First-principles data

Task: estimate the DFT (r2SCAN) result for the (112̄0) surface of CaLaAl (space group P6₃/mmc).
Answer: work function 3.16 eV